Calculated properties

1. O3 adsorbed on Si0.5Ge0.5(100)-(2×1), with one H on each dimer atom, coverage 0.82 per nm², reacted: split into O (on Si) and O2 (on Ge and Si), 1 O-O bond opened: ωB97M-V//r2SCAN+rVV10 (remark: not checked against measurements; one random arrangement of the alloy; other products may be lower) reactive adsorption energy E_ads vs. gas-phase adsorbate (more negative = stronger binding) -8.21 eV
2. eta-MgZn2, r2SCAN-relaxed structure: LAK ρ₀λ product along a (constant mean free path approximation) 17.2 ×10⁻¹⁶ Ω m², product of bulk resistivity and electron mean free path for current along c, with constant mean free path 17.9 ×10⁻¹⁶ Ω m², ρλ product (constant mean free path, from the direction-averaged conductivity) 17.4 ×10⁻¹⁶ Ω m²
3. polar orthorhombic (Pca21) HfO2 with La on 6.25% of the cation sites and compensating vacancies on 1.56% of the O sites, stress-free, one quasi-random Hf30La2O63 cell: r2SCAN+rVV10 mass per unit volume 10.201 g/cc, effective polar phonon wavenumber 297 1/cm
4. unsupported (100) nanosheet comprising 8 cationic layers of c-ZrO2 (Fm-3m), adsorbates: none, symmetry: constrained: one-shot HSE06 on r2SCAN+rVV10 orbitals and geometries (remark: this method missed its lab check; keeps its phase only while its symmetry is held; the k-mesh can miss a band edge) E_vac − E_VBM(bulk) averaged over both surfaces 8.61 eV
5. α-cristobalite SiO2(101) slab bearing 4.9 NH2 per square nanometer of surface, band of the antisymmetric N-H stretch of weakly hydrogen-bonded NH2 bonded to Si (3 modes per cell) at the reacting site before the step N-H* + Hf(NEtMe)4 → N-Hf(NEtMe)3* + HNEtMe, 1.6 nm² surface cell: r2SCAN+rVV10 (remark: such values missed their lab check in r2SCAN+rVV10; one of several forms of this termination) ω_harm (intensity-weighted mean) 3599 1/cm, harmonic freq. (deuterated, H → D) 2647 1/cm
6. polar orthorhombic (Pca21) HfO2 with Y on 6.25% of the cation sites and Nb on 6.25% of the cation sites, (001) film at +2% biaxial strain, one quasi-random Hf28Y2Nb2O64 cell, single domain, axis 1 the long one and 3 along the polarization as counted from fluorite: r2SCAN+rVV10 (remark: not checked against measurements) elastic constant C44 88 GPa, elastic constant C55 72 GPa, elastic constant C66 109 GPa
7. 4H-CSi in P63mc, #186, B_{Si}-H_{i} complex, 4H polytype, charge -1, spin 1/2, on the hexagonal site of Si, about C3v symmetry, nucleus: Si with 4 C at 1.88 to 1.89 Å, 4.77 Å from the atom with the most spin, mean of 3 alike: PBEsol on HSE06 geometries site spin magnetisation (Voronoi-cell integration) 0.003 electrons
8. bare Si(100), with buckled dimers (p(2×2)), reaction InMe3 → InMe2* + Me* (dissociative adsorption), cell area 1.18 nm²: r2SCAN+rVV10 (remark: not checked against measurements) ΔE_rxn (separated reactants → product) -3.14 eV, reaction energy (from the separated reactants to the product, at the best site found) -3.35 eV
9. an isolated pair of neutral Sr and Cd atoms, lowest electronic state found, relative to the separate atoms: scalar-relativistic r2SCAN (remark: not checked against measurements) interaction energy at a separation of 2.2 Å 3.607 eV, interaction energy at a separation of 2.4 Å 2.080 eV, interaction energy at a separation of 2.6 Å 1.249 eV, interaction energy at a separation of 2.8 Å 0.676 eV, interaction energy at a separation of 3 Å 0.283 eV, interaction energy at a separation of 3.25 Å 0.021 eV
10. gaseous RuF4, name: ruthenium tetrafluoride: CCSD(T)//ωB97X-D3(BJ) (remark: not checked against measurements; a large triples correction) IE_v 12.56 eV
11. InP in P63mc, #186, (0001) extrinsic stacking fault: HSE06 on r2SCAN geometries (remark: not checked against measurements) planar fault energy -27.6 mJ/m²
12. dissociation step BO(a) → B(a) + O(a) on Ni2Si(100) (δ phase, Ni termination, b < a < c): rev-vdW-DF2 (remark: this method missed its lab check) activation energy from the adsorbed reactant 2.06 eV
13. clean Ru(0001), reaction triazole → C2H2N3* + H* (by C-H scission; triazole = 1,2,4-triazole), surface cell area 1.01 nm²: optB88-vdW//r2SCAN+rVV10 (remark: not checked against measurements) reaction energy from the separated reactants to the adsorbed products, with the surface annealed -1.95 eV
14. MeCHO adsorbed on β-Si3N4(0001) with 6.0 NH2 and 6.0 NH per nm², undissociated, 0.67 molecules/nm²: rev-vdW-DF2//r2SCAN+rVV10 (remark: not checked against measurements; at best metastable, as a reacted form is lower in r2SCAN+rVV10) E_slab+ads − E_slab − E_ads,free -0.37 eV
15. bare Pd(111): r2SCAN on r2SCAN+rVV10 geometries workfunction 5.3 eV
16. the reaction Ir(cyclo[CCHCHCHCH])(C2H4)2* → Ir(C2H4)2* + cyclo[CCHCHCHCH]* on Si-terminated IrSi(011) (axes b < a < c): r2SCAN+rVV10//rev-vdW-DF2 (remark: the same calculation in rev-vdW-DF2 missed its lab check) activation energy from the adsorbed reactant 0.92 eV